{"formula": "Cu3Zn", "sg": "Pm-3m", "experimental value": "Cu3Zn (phase not stated): formation enthalpy -30.1 kJ/mol (298 K)", "xc": "AM05", "remark": "doubtful: it includes the strain energy of another functional's geometry", "E_form [eV atom⁻¹]": -0.07}